[r2SCAN] amorphous In-Zn-O with In:Zn = 1:2, O atom (bonded to 4 Zn; 3.76 Å from the defect) at an O vacancy holding two H (charge 0; as two H on metals; the missing O was bonded to 1 In and 3 Zn; nearest metals Zn at 1.8 Å, In at 1.8 Å, Zn at 2.2 Å, Zn at 2.7 Å and In at 3.2 Å) (remark: not checked against measurements; a learned potential made the glass; with the core hole its sign may differ): initial-state O 1s binding energy relative to the average for oxygen in the defect-free film = -0.16 eV, O 1s binding energy shift in the initial-state approximation, relative to the same atom without the defect = 0.10 eV
[r2SCAN] amorphous Ga-Zn-O with Ga:Zn = 2:1, O atom (bonded to 2 Ga and 1 Zn; 3.24 Å from the defect) at an O vacancy with one H 3.6 Å away (charge -1; as H on metal; the missing O was bonded to 2 Ga and 1 Zn; the metals nearest to the vacant site are Ga at 1.5 Å, Ga at 1.6 Å, Zn at 2.1 Å, Ga at 3.2 Å and Ga at 3.2 Å) (remark: not checked against measurements; a learned potential made the glass; metals trap two of the electrons; includes a lasting rearrangement of the glass; without the cell's charged background, about 0.2 eV higher per unit of positive charge; with the core hole its sign may differ): initial-state O 1s binding energy relative to the average for oxygen in the defect-free film = -0.23 eV, O 1s binding energy shift in the initial-state approximation, relative to the same atom without the defect = -0.29 eV
[r2SCAN] amorphous Ga-Zn oxide (Ga:Zn = 5:1), O atom (bonded to 2 Ga and 1 Zn; 3.99 Å from the defect) at interstitial H (charge -1; as a hydroxyl; nearest metals Ga at 2.3 Å, Ga at 2.5 Å, Ga at 2.6 Å, Zn at 2.7 Å and Ga at 2.9 Å) (remark: not checked against measurements; a learned potential made the glass; metals trap two of the electrons; without the cell's charged background, about 0.2 eV higher per unit of positive charge; with the core hole its sign may differ): initial-state O 1s binding energy relative to the average for oxygen in the defect-free film = -0.13 eV, O 1s binding energy shift in the initial-state approximation, relative to the same atom without the defect = 0.06 eV
[r2SCAN] amorphous form of In2O3, O atom (of a hydroxyl; neighbours In at 2.35 Å (which has 7 O), In at 2.43 Å (5 O), In at 2.46 Å (5 O); H at 0.969 Å; 0.97 Å from the defect) at interstitial H (charge -1; as a hydroxyl; nearest metals In at 2.6 Å, In at 2.7 Å, In at 2.8 Å, In at 2.8 Å and In at 2.9 Å) (remark: not checked against measurements; a learned potential made the glass; metals trap two of the electrons, and in HSE06 such forms are almost never as stable as charge +1; includes a lasting rearrangement of the glass; without the cell's charged background, about 0.2 eV higher per unit of positive charge; with the core hole its sign may differ): initial-state O 1s binding energy relative to the average for oxygen in the defect-free film = 0.40 eV, O 1s binding energy shift in the initial-state approximation, relative to the same atom without the defect = 0.63 eV